{"compound": "amorphous In-Ga-Zn oxide (In:Ga:Zn = 3:2:1)", "system": "In atom (bonded to 7 O; 3.96 Å from the defect) at interstitial H (charge +1; as a hydroxyl; nearest metals In at 2.3 Å, In at 2.5 Å, In at 2.6 Å, Zn at 2.7 Å and In at 2.8 Å)", "method": "DFT (r2SCAN)", "remark": "such values missed their lab check, which had only other elements; a learned potential made the glass", "C_Q(¹¹⁵In) [MHz]": 160, "asymmetry parameter of the nuclear quadrupole interaction": 0.13}
{"compound": "a-InZnO (In:Zn = 2:1)", "system": "In atom (bonded to 5 O; 3.75 Å from the defect) at an O vacancy holding two H (charge +2; as one H on metal and a hydroxyl; the missing O was bonded to 3 In and 1 Zn; nearest metals In at 2.1 Å, In at 2.1 Å, In at 2.6 Å, Zn at 2.9 Å and In at 3.2 Å)", "method": "HSE06 on r²SCAN geometries", "remark": "such values missed their lab check, which had only other elements; a learned potential made the glass", "C_Q(¹¹⁵In) [MHz]": -114}
{"compound": "In₂O₃ with an amorphous structure", "system": "In atom (bonded to 5 O; 3.30 Å from the defect) at an O vacancy holding two H (charge 0; as two H on metals; the missing O was bonded to 4 In; nearest metals In at 2.1 Å, In at 2.2 Å, In at 2.4 Å, In at 2.9 Å and In at 3.9 Å)", "method": "LAK on r²SCAN geometries", "remark": "such values missed their lab check, which had only other elements; a learned potential made the glass", "C_Q(¹¹⁵In) [MHz]": -119}
{"compound": "a-InZnO (In:Zn = 5:1)", "system": "In atom (bonded to 6 O; 3.82 Å from the defect) (the higher in coupling of 2 such) at an O vacancy (charge 0; the missing O was bonded to 3 In; nearest metals In at 2.3 Å, In at 2.3 Å, In at 2.4 Å, In at 2.8 Å and In at 3.2 Å)", "method": "HSE06 on r²SCAN geometries", "remark": "such values missed their lab check, which had only other elements; a learned potential made the glass; the sign means little, as η is near 1", "C_Q(¹¹⁵In) [MHz]": -174}
{"compound": "amorphous oxide with a metal composition of In:Ga:Zn = 10:1:1", "system": "In atom (bonded to 5 O; to 6 O without the defect; 2.60 Å from the defect) at an O vacancy holding one H (charge +1; as H on metal; the missing O was bonded to 4 In; nearest metals In at 2.0 Å, In at 2.5 Å, In at 2.6 Å, In at 3.4 Å and In at 4.2 Å)", "method": "HSE06 on r²SCAN geometries", "remark": "such values missed their lab check, which had only other elements; a learned potential made the glass", "C_Q(¹¹⁵In) [MHz]": 228}
{"compound": "a-InGaO (In:Ga = 2:1)", "system": "In atom (bonded to 6 O at 2.06 to 2.42 Å), pristine, quenched model 4", "method": "LAK on r²SCAN geometries", "remark": "such values missed their lab check, which had only other elements; a learned potential made the glass; the sign means little, as η is near 1", "C_Q(¹¹⁵In) [MHz]": 243}
{"compound": "a-InGaO (In:Ga = 3:1)", "system": "In atom (bonded to 5 O at 2.08 to 2.28 Å), pristine, quenched model 5", "method": "LAK on r²SCAN geometries", "remark": "such values missed their lab check, which had only other elements; a learned potential made the glass", "C_Q(¹¹⁵In) [MHz]": 139}
{"compound": "amorphous oxide with a metal composition of In:Ga:Zn = 4:1:1", "system": "In atom (bonded to 5 O at 2.06 to 2.31 Å) (the higher in coupling of 2 such), pristine, quenched model 5", "method": "r²SCAN with semicore states", "remark": "such values missed their lab check, which had only other elements; a learned potential made the glass", "C_Q(¹¹⁵In) [MHz]": 467}
{"compound": "amorphous oxide with a metal composition of In:Ga:Zn = 3:1:1", "system": "In atom (bonded to 6 O at 2.07 to 2.34 Å), pristine, quenched model 6", "method": "LAK on r²SCAN geometries", "remark": "such values missed their lab check, which had only other elements; a learned potential made the glass", "C_Q(¹¹⁵In) [MHz]": -231}